| Crystal | Case | Theory | Remark | NQCC C_Q for ¹⁷O [MHz] |
|---|---|---|---|---|
| amorphous InGaZnO4 | O atom (bonded to 1 In and 2 Ga at 1.83 to 2.17 Å), sample 7, generated by quenching, no defect introduced | HSE06 on r2SCAN geometries | such values missed their lab check; a learned potential made the glass | 5.02 |